Computed values

PW91 run on trigonal Pt4AlTlP3I3 (P3m1, #156) (remark: doubtful: it includes the strain energy of another functional's geometry) finished: E_form = -0.24 eV per atom
DFT (r2SCAN) run on chalcopyrite ZnSiAs2 (I-42d, #122) (remark: doubtful: it includes the strain energy of another functional's geometry) finished: E_form = -0.29 eV per atom; vs lab value: formation enthalpy -92.9 kJ/mol
MACE-MPA-0+D3(BJ) (machine-learned potential) run on nitratine (NaNO3) (R-3c) finished: E_form = -1.18 eV per atom; vs lab value: formation enthalpy -467.9 kJ/mol (298 K)
DFT-LDA run on trigonal VSe2 (P-3m1, #164), freestanding sheet, 1 layer (remark: not the ground state; doubtful: it includes the strain energy of another functional's geometry) finished: E_form = -0.66 eV per atom